DFT results

With SCAN, we obtain for fluorite-type silica (remark: doubtful: it includes the strain energy of another functional's geometry) a total-energy difference E − E_P1 of 1239 meV per atom. With RPA@r2SCAN, we obtain for TeSe [P63mc] (remark: doubtful: it includes the strain energy of another functional's geometry) a total-energy difference E − E_P1 of 458.7 meV per atom.